formula; system; method; remark; number of contacts per unit area between film O and electrode W atoms [per nm²]; d_min(O_film–W_electrode) [Å]; mean interfacial bond length between film O and electrode W [Å]; number of contacts per unit area between film Nb and electrode W atoms [per nm²]; d_min(Nb_film–W_electrode) [Å]; mean interfacial bond length between film Nb and electrode W [Å]
ferroelectric o-phase (Pca21) Hf₀.₅Zr₀.₅O₂ (001) layer between two grounded W (110) contacts; 8 cation planes thick, ordered alloy, bcc W strained to fit the film, abrupt single-domain model, polarization counted from cubic fluorite, with Nb in place of all the outermost cations and 1/2 O added for each outermost cation at its top interface, polarized away from the top interface, at the interface that the polarization points away from; r2SCAN+rVV10; not checked against measurements; 24.0; 2.00; 2.15; 22.7; 2.68; 3.27